1. single gas-phase pair of neutral Ni and I atoms, lowest electronic state found, head-on collision, by centre-of-mass energy: scalar-relativistic PBE0 (remark: not checked against measurements) minimum interatomic separation R_min in a collision at 1000 eV 0.629 angstrom, minimum interatomic separation R_min in a collision at 3000 eV 0.4529 angstrom